In2 Ni3 (No. 194) was studied in vdW-DF3-opt1, where its density of states within about 0.4 eV of the Fermi level equals 0.603 states/eV per atom.
Within r2SCAN, the H3 Mg1 Ni2(110) surface (No. 64) (4.0 Å thick) is found to have a surface energy of 1.0 J/m2.
As4 Be1 Cd1 Pb2 (No. 5) was studied in PBEsol, where its density of states within about 0.4 eV of the Fermi level equals 0.154 states/eV per atom.
A neutral Fe self-interstitial (Fe(i)) in Ca1 Fe1 P2 Ru1 (No. 119) (periodic cell with 25 atoms) was studied in PBEsol, where its largest shift of a host atom equals 0.449 Å.